Calculated properties

Task: estimate the r2SCAN with semicore states result for an O atom (bonded to 1 In and 2 Ga at 1.82 to 2.22 Å) in amorphous InGaZnO4 (cooled at 3 K/ps) (defect-free, quenched sample 8) (remark: such values missed their lab check; a learned potential made the glass).
Answer: ¹⁷O QCC (C_Q) 5.00 MHz